Simulation summary

compound, symmetry, case, method, electron affinity (EA) [eV]
thallium aluminum fluoride Tl₂AlF₅, Cmcm, "(110)-oriented surface, terminated by half a layer of Tl over 2 F, from the bulk band edges", HSE06, 1.81
ZnMnS2, P3m1, "(11-20) surface, ending in ZnMnS2 over ZnMnS2, from the bulk band edges", HSE06, 3.29
Hf2N2S, Immm, "(001) surface, ending in half a plane of S over Hf, from the bulk band edges", HSE06, 3.79
Na₃POS₃ (sodium trithiophosphate), Cmc2₁, "(010)-oriented surface, terminated by Na₂S over NaS₂, from the bulk band edges", r2SCAN, 1.96